First-principles data

Within LDA, a substitutional H impurity at the O site (HO) (4-fold site) in cubic In2Si2O7 (space group Fd-3m, no. 227) (1 of 28 replaced) (remark: doubtful: it includes the strain energy of another functional's geometry) is found to have a substitution energy E_sub of 5.58 eV. tetragonal PtRhW(110) (space group I4mm, no. 107) (t_film = 3.9 Å) was studied in PBEsol, where its E_vac − E_F equals 5.04 eV. Within HSE06, tetragonal AgYLaMg(110) (space group P4mm, no. 99) (t_film = 5.3 Å) (remark: doubtful: it includes the strain energy of another functional's geometry) is found to have an E_surf of 0.90 J m-2. tetragonal Al2Rh2Ca(100) (space group P4/mbm, no. 127) (t_film = 3.7 Å) was studied in WC (remark: doubtful: it includes the strain energy of another functional's geometry), where its E_surf equals 2.15 J m-2.